Computed values

HSE06 gives near-interfacial V_O defect with one S atom added, a-Al2O3 on a-InGaZn4O7 (z = 0.1 Å into amorphous Al2O3, with z = 0 at interface 1) (remark: one site in one model) a net spin moment (charge state 0) of 0.00 μB, a length of the S atom's shortest bond, to Zn (charge state 0) of 2.258 Å and an intrinsic atomic orbital (IAO) charge of the S atom (charge state 0) of -0.68 e.